Calculated properties

According to r²SCAN, neutral V(Sn) (next to 3 Ge and 1 Sn) in triclinic Sn2Ge5 (#2) (28-atom cell, Sn-rich) has a ΔEf of 2.31 eV. At the r2SCAN+rVV10 level, a neutral Ge-on-Sn antisite (next to 4 C) in Sn3Si3C4Ge2 (Cm) (36-atom cell, from the pure elements) (remark: doubtful: it includes the strain energy of another functional's geometry) shows a ΔEf of 0.97 eV. At the HSE06 level, a neutral As vacancy in La2AsTe (R-3m) (28-atom cell, from the pure elements) (remark: doubtful: it includes the strain energy of another functional's geometry) shows a ΔEf of 4.37 eV. According to LDA, neutral N(S) in monoclinic PbC2N2S2 (#15) (28-atom cell, from the pure elements) (remark: doubtful: it includes the strain energy of another functional's geometry) has a ΔEf of 1.79 eV. According to r²SCAN, neutral V(Ti) in cubic NaAu3TiTe4 (#215) (36-atom cell, from the pure elements) has a ΔEf of 4.20 eV. At the r²SCAN level, neutral V(Zr) in tetragonal Zr2AgIn (#123) (32-atom cell, from the pure elements) shows a ΔEf of 1.76 eV. According to PET-OMat-S (machine-learned potential), a neutral La-on-Al antisite in LaPd4ZnAl2 (R-3m) (32-atom cell, from the pure elements) has a ΔEf of 1.06 eV. According to GGA-PBEsol, a neutral La-on-Ir antisite (site 3 of 3) in La2TiIr4P3 (P-4m2) (30-atom cell, from the pure elements) has a ΔEf of 4.87 eV. At the LDA level, neutral V(Ga) (site 5 of 5) in monoclinic In3Ga5As8 (#6) (32-atom cell, from the pure elements) (remark: doubtful: it includes the strain energy of another functional's geometry) shows a ΔEf of 3.19 eV. According to MACE-MPA-0 (machine-learned potential), neutral Ag(i) in tetragonal Sr2MgAg3Al4 (#115) (30-atom cell, from the pure elements) has a ΔEf of 0.71 eV. According to r2SCAN+rVV10, neutral V(Au) in monoclinic CsK3Au2Sb2 (#6) (32-atom cell, from the pure elements) (remark: doubtful) has a ΔEf of 1.22 eV. At the GGA-PBEsol level, neutral V(O) (site 6 of 6) in rhombohedral ScZn3AlO6 (#160) (33-atom cell, from the pure elements) shows a ΔEf of 5.52 eV. According to r²SCAN, neutral Cr(Ni) (site 3 of 4) in tetragonal CrNi9Cu2 (#123) (48-atom cell, from the pure elements) has a ΔEf of 0.45 eV. At the r²SCAN level, neutral O(i) in tetragonal YInAl2N4 (#82) (40-atom cell, from the pure elements) shows a ΔEf of -0.26 eV. According to r²SCAN, neutral Cd(Zn) (next to 1 Se and 3 Te) in monoclinic Cd2Zn2SeTe3 (#6) (32-atom cell, from the pure elements) has a ΔEf of 0.07 eV. According to SCAN+rVV10, neutral Bi(i) in elpasolite caesium sodium bismuth chloride (30-atom cell, from the pure elements) (remark: doubtful: it includes the strain energy of another functional's geometry) has a ΔEf of 4.01 eV. At the GGA-PBEsol level, neutral V(Zr) (13-fold site) in tetragonal Zr4RuPd (#123) (24-atom cell, from the pure elements) shows a ΔEf of 3.78 eV. According to OFR2, neutral H(i) in cubic CsVF3 (#221) (30-atom cell, from the pure elements) (remark: doubtful: it includes the strain energy of another functional's geometry) has a ΔEf of 1.74 eV. According to PET-MAD-S 1.6 (machine-learned potential), neutral S(Sn) in tetragonal SrSnS2F (#129) (40-atom cell, from the pure elements) has a ΔEf of 1.94 eV. At the HSE06 level, neutral Se(Pb) (site 5 of 5) in monoclinic Pb4Se3Te (#12) (32-atom cell, from the pure elements) shows a ΔEf of 1.99 eV. According to SevenNet-0 (machine-learned potential), a neutral vanadium-on-Au antisite defect (site 2 of 5) in tetragonal VPd3Au12 (#123) (32-atom cell, from the pure elements) has a ΔEf of 0.02 eV. At the mBEEF level, neutral V(Zr) (site 2 of 2) in hexagonal Zr4C2SbS (#187) (32-atom cell, from the pure elements) (remark: doubtful: it includes the strain energy of another functional's geometry) shows a ΔEf of 4.01 eV. At the r2SCAN+D3(BJ) level, neutral V(Ta) (17-fold site) in hexagonal Ta5BGe3 (#193) (36-atom cell, from the pure elements) shows a ΔEf of 2.37 eV. According to r2SCAN+D3(BJ), neutral La(i) in trigonal LaYGa2Al2 (#164) (24-atom cell, from the pure elements) has a ΔEf of 1.80 eV. According to SevenNet-l3i5 (machine-learned potential), neutral V(O) (next to 4 In) in monoclinic In4SnO8 (#12) (26-atom cell, from the pure elements) has a ΔEf of 3.61 eV. According to r2SCAN+rVV10, neutral V(Ga) (site 6 of 6) in trigonal Ga6Se5S (#156) (36-atom cell, from the pure elements) (remark: doubtful: it includes the strain energy of another functional's geometry) has a ΔEf of 3.05 eV. At the HSE06 level, neutral Mn(i) in trigonal SrMnTeO6 (#149) (27-atom cell, from the pure elements) (remark: doubtful: it includes the strain energy of another functional's geometry) shows a ΔEf of -1.17 eV. According to r2SCAN+D3(BJ)-ATM, neutral V(Zn) (site 8 of 8) in trigonal Zn8SSe7 (#156) (48-atom cell, from the pure elements) has a ΔEf of 4.20 eV. According to r2SCAN+SOC, a neutral Sn vacancy in SnSi5CGe5 (Pmm2) (48-atom cell, from the pure elements) (remark: doubtful: it includes the strain energy of another functional's geometry) has a ΔEf of 0.14 eV. At the GGA-PBEsol level, neutral V(C) in hexagonal Nb4ZnSnC2 (#187) (32-atom cell, from the pure elements) shows a ΔEf of 2.74 eV. At the r2SCAN+rVV10 level, neutral V(Br) (site 1 of 2) in triclinic CsSnFBr2 (#2) (30-atom cell, from the pure elements) (remark: doubtful: it includes the strain energy of another functional's geometry) shows a ΔEf of 3.30 eV. According to GGA-PBEsol, a neutral N vacancy (next to 1 Al and 3 Ga) in GaAl2N2P (P3m1) (24-atom cell, from the pure elements) has a ΔEf of 2.63 eV.